Relaxed structures from a DFT study of the reaction CH2N* → HCN* + H* on Al-terminated θ-CuAl2(001) precovered with 8.2 N per nm²

They can include metastable forms and reference structures, such as a clean host or a free molecule. Learned potentials proposed many of the starting structures, and made any amorphous part.

A slab (Al64Cu24N12), relaxed in rev-vdW-DF2 with the first 48 atoms held:
100
Lattice="12.0884 0 0 0 12.0884 0 0 0 22.5" pbc="T T F"
Al 3.979 0.957 6
Al 10.023 0.957 6
Al 0.957 2.065 6
Al 7.001 2.065 6
Al 5.088 3.979 6
Al 11.132 3.979 6
Al 2.065 5.088 6
Al 8.11 5.088 6
Al 3.979 7.001 6
Al 10.023 7.001 6
Al 0.957 8.11 6
Al 7.001 8.11 6
Al 5.088 10.023 6
Al 11.132 10.023 6
Al 2.065 11.132 6
Al 8.11 11.132 6
Cu 0 0 7.218
Cu 6.044 0 7.218
Cu 3.022 3.022 7.218
Cu 9.066 3.022 7.218
Cu 0 6.044 7.218
Cu 6.044 6.044 7.218
Cu 3.022 9.066 7.218
Cu 9.066 9.066 7.218
Al 2.065 0.957 8.435
Al 8.11 0.957 8.435
Al 5.088 2.065 8.435
Al 11.132 2.065 8.435
Al 0.957 3.979 8.435
Al 7.001 3.979 8.435
Al 3.979 5.088 8.435
Al 10.023 5.088 8.435
Al 2.065 7.001 8.435
Al 8.11 7.001 8.435
Al 5.088 8.11 8.435
Al 11.132 8.11 8.435
Al 0.957 10.023 8.435
Al 7.001 10.023 8.435
Al 3.979 11.132 8.435
Al 10.023 11.132 8.435
Cu 0 0 9.653
Cu 6.044 0 9.653
Cu 3.022 3.022 9.653
Cu 9.066 3.022 9.653
Cu 0 6.044 9.653
Cu 6.044 6.044 9.653
Cu 3.022 9.066 9.653
Cu 9.066 9.066 9.653
Al 11.266 3.886 10.684
Al 2.188 5.258 10.677
Al 5.197 9.936 10.669
Al 2.082 11.227 10.728
Al 8.168 11.249 10.713
Al 5.126 3.945 10.846
Al 8.132 5.16 10.793
Al 11.136 9.92 10.849
Al 4.001 1.049 10.878
Al 10.197 1.076 10.919
Al 7.076 2.026 10.911
Al 10.091 7.082 10.908
Al 7.057 7.997 10.867
Al 1.016 8.053 10.901
Al 1.018 1.895 10.964
Al 4.197 7.117 11.037
Cu 2.884 3.196 11.998
Cu 9.236 3.227 11.992
Cu 0.072 5.837 12.021
Cu 3.118 9.345 11.951
Cu 5.965 11.991 11.982
Cu 8.822 9.303 12.206
Cu 0.03 11.798 12.185
Cu 6.109 5.751 12.32
Al 9.664 11.481 13.068
Al 7.96 7.06 13.299
Al 6.422 9.673 13.348
Al 3.756 5.473 13.385
Al 7.301 3.813 13.61
Al 1.152 10.017 13.567
Al 10.559 8.295 13.674
Al 1.359 1.002 13.812
N 3.007 3.828 13.928
N 3.024 9.953 13.899
Al 4.064 11.496 13.945
N 5.967 11.457 13.923
N 9.27 3.714 13.961
Al 1.092 3.793 14.038
Al 10.343 5.259 14.009
N 0.151 5.399 14.021
Al 10.275 2.096 14.128
Al 4.265 2.419 14.144
Al 4.039 8.375 14.057
N 8.995 0.705 14.198
Al 7.123 0.869 14.156
N 9.53 6.86 14.221
Al 1.165 6.994 14.188
N 0.212 8.556 14.178
N 3.171 0.937 14.293
N 0.079 2.274 14.33
N 6.154 2.471 14.258
N 2.988 6.886 14.273
